DFT results

clean a-InGaZnO4 slab, Cl atom (bonded to Al, and to In of the surface) of intact adsorbed AlCl3, surface coverage 0.86 nm⁻² by PBEsol ΔSCF on r2SCAN+rVV10 geometries (remark: its lab check passed, but had no case like this; one small patch, and a learned potential made the glass) -> binding energy Eb of the chlorine 2p3/2 level with respect to the vacuum level of the surface without adsorbates (calibrated to one measured line) 204.72 eV
Si4O5N2 on (001)-oriented Si, Si dangling bond (backed by three Si, a model of the Pb1 centre) with P in place of the Si near the interface, Si side of interface 2, d = 1.1 Å by HSE06 hybrid DFT (remark: one site in one model; shallow levels aren't counted) -> stable defect charge state q from VBM to CBM of Si 0.00 e
otherwise H-covered 4H-SiC(000-1) with bilayer steps, reaction SiCl4(g) → SiCl3* + Cl* (dissociative adsorption) at two neighbouring atoms of a step's edge (bare Si and bare Si), 2.62 nm² cell by transition-state theory on RPBE//r2SCAN+rVV10 (remark: r2SCAN+rVV10 missed its lab check on barriers; a spin crossing wasn't calculated; a structure isn't fully relaxed; its electronic state is in doubt) -> log10(rate/s⁻¹) per free site from the gas at 1 Torr, 1100 °C -0.6, log10(rate/s⁻¹) per free site from the gas at 1 Torr, 1350 °C 0.0, log10(rate/s⁻¹) per free site from the gas at 1 Torr, 1600 °C 0.4
initially bare AlN(10-10) after substitution of 1.1 N per nm², each by 3 F, removal of one surface atom as AlF3(g), 0.93 nm² surface cell by rev-vdW-DF2//r2SCAN+rVV10 (remark: not checked against measurements; an upper bound) -> removal energy of the most easily removed site found, with surface species providing any ligands 7.66 eV
interstitial H in amorphous Ga-Zn oxide (Ga:Zn = 2:1), 168-atom sample no. 5 by DD-PBE0 (remark: a learned potential made the glass; the activation energy is too high, to judge by measurements) -> macroscopic migration barrier, highest saddle on the easiest long-range path minus deepest-site energy, q = +1 1.17 eV
α-cristobalite SiO2(101) surface with a single-silanol density of 4.9 nm⁻², reaction O-AlEt2* → O-Al(CH2CH2)* + C2H6 (hydrogen transfer between ligands; following O-H* + AlEt3 → O-AlEt2* + C2H6; the grafted Al is bonded to one O and one OH of the surface), 1.63 nm² surface cell by r2SCAN+rVV10 -> R(H-C) in the transition-state geometry, new bond 1.36 Å, R(Al-C) in the transition-state geometry, new bond 2.06 Å, TS bond length of the C–H bond that is cleaved 1.68 Å, TS bond length of the Al–C bond that is cleaved 2.27 Å, lower bound on the imaginary frequency of the transition state 1208 cm^-1
Si0.5Ge0.5(100)-p(2×2) (clean, buckled dimers), recoil ejection of Ge from the surface, kick 25° from the outward normal at a random open azimuth to the Ge atom, which has 2 Ge-Ge and 1 Ge-Si bonds to the surface and is outermost, 1.22 nm² cell at 0 K by r2SCAN meta-GGA (remark: Bader's method divides the host's own bonds unreliably) -> atoms-in-molecules (AIM) charge on the kicked Ge before the impulse 0.06 e, avg. Bader charge (bonded Ge neighbors, pre-kick) -0.21 e, avg. Bader charge (bonded Si neighbors, pre-kick) 0.03 e
step c-[CH2CH2CH2CHCHCH](ad) → chd(ad) + H(ad) on the (111) facet of Ir, chd: 1,3-cyclohexadiene by r2SCAN+rVV10//rev-vdW-DF2 (remark: the same calculation in rev-vdW-DF2 missed its lab check) -> transition-state energy relative to the adsorbed reactant 0.57 eV